## gaseous PMe2(tBu), name: (tert-butyl)dimethylphosphine
B2GP-PLYP-D3(BJ)//ωB97X-D3(BJ) results
remark: not checked against measurements
IE_ad: 7.42 eV

## low-cristobalite SiO2(101) (single-silanol coverage: 4.9 nm⁻²), band of the bend of NH bonded to Hf and N (mixed with the rock of CH3 bonded to N; the higher in wavenumber of 2 such; one mode per cell) at the reacting site after the step O-HfCl3* + Me2NNH2 → O-HfCl2(NHNMe2)* + HCl (earlier: HfCl4 binds at O-H and loses Cl as HCl), 1.6 nm² cell
rev-vdW-DF2 results
remark: not checked against measurements; the product may have lower forms
absolute IR intensity A per cell (E-field perpendicular to the surface): 1.7 km/mol

## Si2V (P6222, hexagonal), C40 structure, in tension along [0001], other stresses relaxed
r2SCAN results
remark: run without spin, though a magnetic state lies lower at the highest stress
volume strain εV in tension at ε = 1%: 0.6 %
volume strain εV in tension at ε = 2.5%: 1.6 %
volume strain εV in tension at ε = 5%: 3.3 %
volume strain εV in tension at ε = 7.5%: 5.1 %
volume strain εV in tension at ε = 10%: 6.9 %
volume strain εV in tension at ε = 12.5%: 8.8 %

## rhombohedral AlLaO3, lead dopant on an aluminum site (PbAl), with the pure elements as reservoirs
HSE06 results
remark: not checked against measurements
formation energy with the Fermi level at midgap: 8.92 eV
equilibrium charge state for a mid-gap Fermi level: 1 e
energy of formation for net charge +1 with the electron chemical potential at the VBM: 6.18 eV
energy of formation for net charge -1 with the electron chemical potential at the VBM: 14.02 eV

## inward migration of N at Si-terminated MnP-type RhSi(011), axes b < a < c, the most weakly bound atom of an adsorbed layer of 5.1 N atoms/nm² (4 per cell), with the others left on the surface, from its most stable site on the surface to that up to 2.15 Å deep
BEEF-vdW on rescaled rev-vdW-DF2 geometries results
remark: not checked against measurements; metastable, as a structure with another adatom moved lies lower; the saddle leads to a state with another adatom moved
overall barrier height excluding zero-point energy: 1.62 eV

## amorphous In-Ga-Zn oxide (In:Ga:Zn = 3:2:1), Ga atom (bonded to 4 O at 1.83 to 1.91 Å), defect-free, quenched sample 4
r2SCAN results
remark: such values missed their lab check; a learned potential made the glass
C_Q(⁷¹Ga): 25.6 MHz
η (EFG): 0.27

## amorphous indium zinc oxide with an atomic In:Zn ratio of 2:1, O atom (neighbours Zn at 2.04 Å (which has 4 O), In at 2.15 Å (6 O), In at 2.17 Å (5 O), In at 2.42 Å (6 O); 3.99 Å from the defect) at an O vacancy holding one H (charge +1; as H on metal; the missing O was bonded to 3 In; nearest metals In at 2.1 Å, In at 2.2 Å, In at 2.5 Å, Zn at 3.1 Å and Zn at 3.1 Å)
r2SCAN results
remark: not checked against measurements; a learned potential made the glass; without the cell's charged background, about 0.2 eV higher per unit of positive charge; with the core hole its sign may differ
initial-state contribution to the O 1s binding energy shift from the average over O atoms in the defect-free film: 0.71 eV
initial-state O 1s core-level shift (CLS) from the same atom's binding energy in the pristine structure: 0.51 eV

## dissociation of adsorbed AlI3 into adsorbed AlI2 and I on Al/Sc-terminated Al3Sc(111) with 8.6 preadsorbed Cl atoms per nm², 1.16 nm² cell
RPBE//rev-vdW-DF2 results
remark: the saddle has no imaginary mode on a rigid slab; it binds differently on the clean surface
change in apparent activation energy relative to the clean surface, both measured from the gas phase: 3.23 eV

## GaInO4Zn (P2/m, monoclinic), magnesium–lithium defect pair (MgZn–LiZn), Ga and Zn ordered in rows, charge 0, spin 1/2, about C1 symmetry, nucleus: Ga with 5 O at 1.87 to 2.11 Å, 1.91 Å from the atom with the most spin
r²SCAN on HSE06 geometries results
remark: the sign means little, as η is near 1
CQ(⁶⁹Ga): -11.3 MHz

## CdMg3Te4 (P-43m, cubic), gallium dopant on a cadmium site (GaCd), an ordered alloy
r²SCAN+rVV10 results
remark: this charge state isn't settled
closest gallium–tellurium distance, charge state 0: 2.82 Å
magnitude of the Ga displacement from its lattice site for defect charge 0: 0.02 Å
closest gallium–tellurium distance, charge state -1: 2.88 Å
magnitude of the Ga displacement from its lattice site for defect charge -1: 2.00 Å

## (001)-oriented anatase TiO2 after surface hydroxylation (4.7 × 10¹⁴ terminal OH groups/cm²), surface O atom (bonded to 2 Ti, and to Si of the adsorbate; 1.1 Å below the adsorbate-free surface's top heavy atom) beside intact adsorbed SiF4, coverage 0.78 per nm²
r²SCAN on r²SCAN+rVV10 geometries results
remark: the real surface's full reconstruction is left out
net Bader charge of the oxygen atom in the ground state: -1.40 e
Bader charge on O in the core-hole state, including the charge of the hole: -0.84 e

## amorphous indium zinc oxide with an atomic In:Zn ratio of 1:5, Zn atom (bonded to 4 O; 2.35 Å from the defect) at an O vacancy holding one H (charge -1; as H on metal; the missing O was bonded to 1 In and 3 Zn; nearest metals Zn at 1.9 Å, Zn at 2.0 Å, Zn at 2.1 Å, In at 2.6 Å and Zn at 3.1 Å)
HSE06 on r²SCAN geometries results
remark: such values missed their lab check; a learned potential made the glass; metals trap two of the electrons, and in HSE06 such forms are almost never as stable as charge +1
C_Q(⁶⁷Zn): 29.9 MHz

## Ge diffusion along the Σ5 (210)[001] symmetric tilt grain boundary in fcc Rh
PBEsol results
remark: the same calculation in r2SCAN missed its lab check
segregation energy, E_seg, with respect to the most stable bulk site in Rh (negative for attraction): -0.87 eV

## bare iridium (111) substrate, gain peak (mostly the antisymmetric C-H stretch of CH3 bonded to Ga) in the infrared difference spectrum (after less before, reacting groups only, field normal to the surface, 20 cm-1 line width) of the step GaMe3 → GaMe2* + Me*, 1.0 nm² cell
r²SCAN+rVV10 results
remark: such values missed their lab check in r2SCAN+rVV10; the product may have lower forms
vibrational frequency in the harmonic approximation: 3115 cm⁻¹

## gaseous AlCl2(Me-amd), name: dichloro(N,N'-dimethylacetamidinato)aluminium
binary-encounter-Bethe (BEB) theory on G0W0 levels//ωB97X-D3(BJ) results
remark: not checked against measurements
electron energy E_max at peak ionization cross section: 72 eV

## RuSi (Pm-3m), Fe migration by the vacancy mechanism, on Si's site, paired with a vacancy of Si
r2SCAN results
remark: this method missed its lab check
activation energy of diffusion at a fixed vacancy concentration: 3.31 eV

## ZrO2 in the polar orthorhombic Pca2_1 structure with Se substituted on 1.56% of the anion sites, stress-free, Zr32O63Se cell, uniform polarization reversal with oxygen crossing the cation planes, through Pbcm
r²SCAN+rVV10 results
mean anion–cation relative displacement: 0.661 Å
effective anion charge averaged over the switching path: -2.04 e

## inward diffusion of B at the Ru(10-11) surface, 1.5 B atoms/nm², from its most stable site up to 2.15 Å deep to that 2.15 to 4.3 Å deep
rev-vdW-DF2 + harmonic transition-state theory results
remark: not checked against measurements; a host atom moved far off its site
decadic logarithm of the 200 °C rate coefficient in s⁻¹: -11.6
decadic logarithm of the 300 °C rate coefficient in s⁻¹: -7.4
decadic logarithm of the 400 °C rate coefficient in s⁻¹: -4.4

## amorphous HfO2 with 6.7 F per nm², surface Hf atom (bonded to 3 O and 3 F, and to S of the adsorbate; 2.7 Å below the adsorbate-free surface's top heavy atom) beside intact adsorbed EtSH, coverage 0.84 per nm²
r²SCAN+rVV10 results
remark: one small patch, and a learned potential made the glass; the surface is metastable, as it has a lower form
Hf-O bond length (min): 1.97 Å
maximum Hf–O bond length: 2.04 Å
Hf-F bond length (min): 2.21 Å
maximum Hf–F bond length: 2.28 Å
Hf–S bond length to the adsorbate: 2.78 Å

## Cu (Fm-3m, cubic), germanium atoms randomly occupying copper lattice sites, 2.9 per 100 lattice sites, atoms at rest, averaged over directions
LDA + Kubo-Greenwood on PBEsol geometries results
ρ0: 7.4 micro-ohm cm
specific residual resistivity of the defects ρ0/c: 2.6 μΩ cm per % of sites

## N-doped amorphous In-Ga-O (one N_O, In:Ga = 1:5), at an O site originally bonded to Ga at 1.84 Å, Ga at 1.85 Å, Ga at 2.14 Å, Fermi level at the conduction band minimum, against ½N2 and ½O2
HISS results
remark: a learned potential made the glass; not checked against measurements, and a related check on crystals missed; one site in one model
energy required to form the defect in charge state +1: 6.09 eV
energy required to form the defect in charge state -1: 3.52 eV

## interstitial H in amorphous In-Si-Zn oxide (In:Si:Zn = 3:1:2), 145-atom sample no. 3
HISS results
remark: a learned potential made the glass; the activation energy is too high, to judge by measurements on In-Ga-Zn oxides
long-range Em from the lowest-energy site in the +1 charge state: 1.16 eV

## InGaAs2, recoiling As atom, CuAu-ordered zinc blende structure, bonded to 2 Ga and 2 In, 144-atom cell at 0 K, kicked about 3° off [-1-1-1], 2° from pointing at a bonded neighbour, on a line that passes 0.1 Å from the In atom 2.6 Å ahead, one trajectory after a recoil of 11.9 eV
r²SCAN molecular dynamics results
distance of the primary knock-on atom (PKA) from its initial position at 7.11 fs: 0.39 Å
distance of the primary knock-on atom (PKA) from its initial position at 9.25 fs: 0.50 Å
distance of the primary knock-on atom (PKA) from its initial position at 13.91 fs: 0.71 Å
distance of the primary knock-on atom (PKA) from its initial position at 20.15 fs: 0.91 Å
distance of the primary knock-on atom (PKA) from its initial position at 27.17 fs: 0.95 Å
distance of the primary knock-on atom (PKA) from its initial position at 39.95 fs: 0.76 Å

## Si3Ge:Tl (P-4m2, [Tl] = 3.8×10²⁰ cm⁻³, 3.12% of Ge sites), ordered alloy, periodic array of neutral dopants, at the undoped r2SCAN lattice, no spin-orbit coupling
HSE06 on r²SCAN geometries results
remark: not checked against measurements
εv − εF for the undoped host with a jellium background at matched hole concentration: 0.186 eV

## a-In–Ga–Zn–O with cation ratio In:Ga:Zn = 2:1:3, O atom (bonded to 2 In and 2 Zn; 2.88 Å from the defect) at an O vacancy (charge 0; the missing O was bonded to 3 In and 1 Zn; nearest metals In at 2.2 Å, In at 2.3 Å, Zn at 2.4 Å, Zn at 3.2 Å and Zn at 3.2 Å)
HSE06 on r²SCAN geometries results
remark: such values missed their lab check; a learned potential made the glass; it may ionize in a larger cell; includes a lasting rearrangement of the glass
C_Q (e²qQ/h) of ¹⁷O: 3.88 MHz

## gas-phase abstraction Co(EtCp)2 + H → Co(cyclo[C(CH2CH2)CHCHCHCH])(EtCp) + H2
ωB97M-V//ωB97X-D3(BJ) results
remark: this method missed its lab check on transition metals' reaction enthalpies; a species has a lower, rearranged form
ΔH_rxn at 298 K: -9.4 kJ/mol
ΔG of reaction at 100 °C and 1 bar: -20.4 kJ/mol
ΔG of reaction at 200 °C and 1 bar: -23.6 kJ/mol
ΔG of reaction at 300 °C and 1 bar: -27.1 kJ/mol
ΔG of reaction at 400 °C and 1 bar: -30.6 kJ/mol

## alpha-Al2O3 (R-3c, rhombohedral), vacancy–carbon defect pair (VO–CAl), net spin 2 μB at charge -1 and 1 μB at charge -2
HSE06 results
remark: the same atoms are lower as another defect; it has rearranged away from the named sites; such values missed their lab check
FWHM at 0 K of the luminescence from electron capture by a centre of charge -1: 0.88 eV
photoluminescence linewidth at 0 K for recombination of a valence-band hole with the defect in charge state -2: 0.85 eV

## wurtzite AlN(0001) sandwiched between short-circuited Ru(0001) electrodes, 8 cation planes thick, hcp Ru strained to fit the film, abrupt single-domain model, with 1 N added for each outermost cation at its top interface
TASK on r²SCAN+rVV10 geometries results
remark: not checked against measurements
up-minus-down polarization difference in n-type SBH, averaged over both electrodes: -0.07 eV

## gas-phase ligand exchange between TaH(CH3)2Cl2 and AlH3 to form TaH2(CH3)Cl2 and AlH2(CH3)
transition-state theory with Eckart tunneling on r²SCAN-D4//ωB97X-D3(BJ) results
remark: not checked against measurements; overstated, as the saddle lies below the reactants
log10 k_HPL at 100 °C (k in cm³/molecule/s): -9.6
log10 k_HPL at 200 °C (k in cm³/molecule/s): -10.2
log10 k_HPL at 300 °C (k in cm³/molecule/s): -10.8
log10 k_HPL at 400 °C (k in cm³/molecule/s): -11.2

## amorphous indium zinc oxide with an atomic In:Zn ratio of 1:1, Zn atom (bonded to 3 O; to 4 O without the defect; 1.95 Å from the defect) at an O vacancy (charge 0; the missing O was bonded to 1 In and 3 Zn; nearest metals In at 1.5 Å, Zn at 1.9 Å, Zn at 2.2 Å, Zn at 2.9 Å and Zn at 3.3 Å)
r2SCAN results
remark: such values missed their lab check; a learned potential made the glass
C_Q(⁶⁷Zn): -29.0 MHz
η (EFG): 0.60

## a-In–Ga–Zn–O with cation ratio In:Ga:Zn = 5:1:6, O atom (bonded to 1 In, 1 Ga and 2 Zn; 2.79 Å from the defect) at an O vacancy with one H 2.7 Å away (charge -1; as H on metal; the missing O was bonded to 1 In and 3 Zn; the metals nearest to the vacant site are Zn at 1.6 Å, Zn at 1.8 Å, In at 2.0 Å, Zn at 2.2 Å and Zn at 3.1 Å)
LAK on r²SCAN geometries results
remark: such values missed their lab check; a learned potential made the glass; it may ionize in a larger cell; metals trap two of the electrons, and in HSE06 such forms are almost never as stable as charge +1
C_Q (e²qQ/h) of ¹⁷O: 2.15 MHz

## Al3GaP4 (P-43m, cubic), beryllium dopant on a gallium site (BeGa), an ordered alloy
DD-RSH-CAM results
remark: this method missed its lab check
highest stable defect charge state: 0.00 e
lowest thermodynamically stable charge state: -1 e